First-principles data

r2SCAN predicts that Fe3Pd8 (I4/mmm) has a ratio of the second-greatest to the greatest of the three principal plasma energies of 1, a share of sunlight that a flat surface absorbs of 30 %, a transmittance of daylight through a film 10 nm thick of 20 %, a plasmonic quality −ε1/ε2 at 633 nm of 0.55, a reflectance at 633 nm of 68 % and a contrast of the reflectance between polarisations at 633 nm of 1 points.

r2SCAN gives Zr4C3N (R-3m) a ratio of the second-greatest to the greatest of the three principal plasma energies of 1, a share of sunlight that a flat surface absorbs of 56 %, a transmittance of daylight through a film 10 nm thick of 39 %, a plasmonic quality −ε1/ε2 at 800 nm of 0.00, a reflectance at 800 nm of 34 % and a contrast of the reflectance between polarisations at 800 nm of 4 points.